First-principles data

[optB88-vdW] 2H-TaSe2 [P63/mmc]: computed band gap = 0.00 eV [experimental value: band gap 0 eV (2H, a metal, no gap)]
[SevenNet-0+D3(BJ) (machine-learned potential)] C4H10N4S2 [P21/c, #14]: volume = 9.5 Å³ per atom
[DFT-HSE06] MgScAl6 [P4/mmm], +1% biaxial strain in the (001) plane, other dimensions held: computed band gap = 0.00 eV
[LDA (VWN)] Hf2Mn [I4/mmm, #139], keeping the Ta2Mn lattice: density of states within about 0.2 eV of the Fermi level = 1.249 states/eV per atom, mean Fermi velocity = 2.814 10⁵ m/s
[DFT-r2SCAN] InGa4N3Bi2 [R3m, #160]: volume = 18.6 Å³ per atom
[DFT-r2SCAN] Sc4Te3S4 [C2/m]: volume = 23.9 Å³ per atom
[DFT-PBEsol] SrScAgTe3 [C2/m]: transverse speed of sound in a polycrystal = 1.910 km/s, elastic Debye temperature = 207.2 K
[DFT-PBEsol] PdAgZnGa [F-43m, #216]: volume = 14.7 Å³ per atom